Computed values

Q: What does HSE give for F on O's site next to F on O's site in MgO (Fm-3m) (remark: shallow levels aren't counted)?
A: The q_max (most positive stable charge) is 2 e and the lowest stable charge state is 0 e.